Computed values

* hydroxylated (001) surface of anatase TiO₂, bearing 4.7 terminal OH groups per square nanometre, reaction O-H* + AlMe2(OiPr) → O-AlMe(OiPr)* + CH4 (first ligand exchange), surface cell area 1.28 nm²: transition-state theory on ωB97M-V//r2SCAN+rVV10 (remark: r2SCAN+rVV10 missed its lab check on barriers; a barrierless path may exist) lg(k/s⁻¹), adsorbed state → TS, at 100 °C 1.5, lg(k/s⁻¹), adsorbed state → TS, at 200 °C 3.9, lg(k/s⁻¹), adsorbed state → TS, at 300 °C 5.4, lg(k/s⁻¹), adsorbed state → TS, at 400 °C 6.4
* amorphous In-Ga oxide (In:Ga = 3:1), O atom (neighbours In at 2.06 Å (which has 5 O), In at 2.14 Å (5 O), In at 2.14 Å (5 O)), defect-free, quenched sample 8: LAK ΔSCF on r2SCAN geometries (remark: not checked against measurements; a learned potential made the glass) core-electron binding energy shift ΔCEBE of O 1s from the O mean in the defect-free film -0.35 eV